Simulation summary

## InGaZnO₄ (amorphous, quench rate = 3 K/ps), Zn atom (neighbours O at 1.97, 2.01, 2.04 and 2.09 Å; H at 1.81 Å; nearest metal Ga at 2.97 Å; 1.81 Å from the defect) at interstitial H (charge -1; as H on metal; nearest metals Zn at 1.8 Å, Zn at 2.0 Å, Ga at 2.0 Å, Ga at 2.8 Å and Zn at 3.1 Å)
r2SCAN results
remark: such values missed their lab check; a learned potential made the glass; usually not the lowest form at this charge; the sign means little, as η is near 1
QCC C_Q for Zn-67: 6.7 MHz
quadrupolar asymmetry parameter η_Q: 0.99

## amorphous 1:3:6 indium-gallium-zinc oxide, Zn atom (bonded to 5 O; 2.59 Å from the defect) at interstitial H (charge +1; as a hydroxyl; nearest metals Zn at 2.4 Å, Zn at 2.5 Å, Zn at 2.6 Å, Zn at 2.8 Å and Zn at 2.9 Å)
HSE06 on r2SCAN geometries results
remark: such values missed their lab check; a learned potential made the glass; includes a lasting rearrangement of the glass
QCC C_Q for Zn-67: -30.1 MHz

## indium zinc oxide (amorphous, 1 In per 3 Zn), Zn atom (bonded to 4 O; 3.51 Å from the defect) at interstitial H (charge -1; as H on metal; nearest metals Zn at 1.7 Å, Zn at 1.7 Å, In at 2.6 Å, Zn at 2.8 Å and Zn at 3.0 Å)
r2SCAN results
remark: such values missed their lab check; a learned potential made the glass; usually not the lowest form at this charge; includes a lasting rearrangement of the glass
QCC C_Q for Zn-67: 12.5 MHz
quadrupolar asymmetry parameter η_Q: 0.34

## amorphous 1:1:4 indium-gallium-zinc oxide, Zn atom (bonded to 4 O; 3.22 Å from the defect) at interstitial H (charge -1; as H on metal; nearest metals Zn at 1.7 Å, In at 1.8 Å, Zn at 2.6 Å, Ga at 3.2 Å and Zn at 3.2 Å)
r2SCAN results
remark: such values missed their lab check; a learned potential made the glass; usually not the lowest form at this charge
QCC C_Q for Zn-67: 15.8 MHz
quadrupolar asymmetry parameter η_Q: 0.36

## amorphous 5:1:6 indium-gallium-zinc oxide, Zn atom (bonded to 4 O; to 5 O without the defect; 3.91 Å from the defect) at interstitial H (charge +1; as a hydroxyl; nearest metals Zn at 2.5 Å, Zn at 2.6 Å, In at 2.7 Å, In at 3.0 Å and Zn at 3.3 Å)
HSE06 on r2SCAN geometries results
remark: such values missed their lab check; a learned potential made the glass
QCC C_Q for Zn-67: 23.3 MHz

## amorphous 5:1:3 indium-gallium-zinc oxide, Zn atom (bonded to 4 O at 1.90 to 2.09 Å), defect-free, quenched sample 1
HSE06 on r2SCAN geometries results
remark: such values missed their lab check; a learned potential made the glass
QCC C_Q for Zn-67: -29.8 MHz

## amorphous In-Zn oxide (In:Zn = 1:2), Zn atom (bonded to 4 O; 3.48 Å from the defect) at an O vacancy (charge 0; the missing O was bonded to 2 In and 2 Zn; nearest metals In at 2.0 Å, Zn at 2.0 Å, Zn at 2.1 Å, In at 2.4 Å and Zn at 3.4 Å)
LAK on r2SCAN geometries results
remark: such values missed their lab check; a learned potential made the glass; it may ionize in a larger cell
QCC C_Q for Zn-67: 22.7 MHz